Calculated properties

La6Ce3N10 (space group R3m)
functional: r2SCAN
density: 6.96 g/cm³
energy above competing phases: -6 meV/atom
cohesive energy: 5.94 eV/atom

FeCo$_{3}$Al$_{4}$ (space group Im$\bar{3}$m, no. 229)
functional: r2SCAN
density: 6.26 g/cm³
energy above competing phases: 16 meV/atom
cohesive energy: 4.60 eV/atom
states at Fermi level: 0.25 per eV per atom

CsSc$_{8}$Te$_{10}$ (space group Pmm2, no. 25), NM calculation
functional: r2SCAN
density: 4.94 g/cm³
cohesive energy: 4.35 eV/atom
states at Fermi level: 0.317 per eV per atom

NiPdP4 (space group P-1)
functional: r²SCAN+rVV10
density: 5.13 g/cm³
energy above competing phases: 27 meV/atom
cohesive energy: 4.37 eV/atom